First-principles data

Cd-doped 4H-SiC (P6₃mc, 3.0×10²¹ cm⁻³, 6.25% of Si sites substituted), uncharged dopants in a regular array, each on a hexagonal site next to 4 carbon atoms, r2SCAN lattice as before doping, 3m symmetry at the dopant, SOC ignored by HSE06 on r2SCAN geometries (remark: not checked against measurements; another form is close in energy, and other methods may prefer it; the conduction band edge is ill-defined) => shift on doping of the fourth-lowest level into which the conduction band edge splits (minority spin) 0.748 eV, spectral weight of the fourth-lowest level into which the conduction band edge splits (minority spin) 9 %
2H-MoSe<sub>2</sub>:Ru (P63/mmc, [Ru] = 6.7×10²⁰ cm⁻³, 4.17% of Mo sites), bulk van der Waals crystal, ordered neutral dopants, lattice fixed at undoped-host r2SCAN+rVV10 values, mm2 (C2v) site, without spin-orbit coupling by LAK on r2SCAN+rVV10 geometries (remark: not checked against measurements; another form is close in energy, and other methods may prefer it) => shift upon doping of the 4th-lowest conduction-band-edge sublevel 0.076 eV, share of the conduction band edge spectral weight carried by its fourth-lowest sublevel 8 %, shift on doping of the fifth-lowest level into which the conduction band edge splits 0.245 eV, spectral weight of the fifth-lowest level into which the conduction band edge splits 9 %